First-principles data

We ran ωB97X-D3(BJ) on gaseous VI2⁺ (triplet, cation of: vanadium diiodide) and found that its V–I distance (center to ligand) is 2.407 angstrom and its θ_I-V-I is 113 °.